First-principles data

crystal & case & theory & result \\
\hline
β-Si$_{3}$N$_{4}$(0001) terminated with 6.0 NH$_{2}$ and 6.0 NH groups per nm² & reaction N-H* + SiH3Me → N-SiH2Me* + H2 (first ligand exchange), A$_{cell}$ = 1.50 nm² & r2SCAN+rVV10 & slab HOMO energy vs. vacuum before reaction -4.24 eV; lowest unoccupied orbital energy of the unreacted slab on the vacuum scale -0.54 eV; outward dipole change Δμ per cell (TS − initial surface) -0.44 e Å \\
low-cristobalite SiO$_{2}$(101) carrying 4.9 single (Q³) SiOH groups per 100 Å² & reaction O-H* + Si2Cl6 + NMe3 → O-Si(SiCl3)Cl2* + NMe3·HCl (first ligand exchange; SiCl3 = trichlorosilyl), A$_{cell}$ = 1.63 nm² & r2SCAN+rVV10 & slab HOMO energy vs. vacuum before reaction -8.31 eV; lowest unoccupied orbital energy of the unreacted slab on the vacuum scale -1.60 eV \\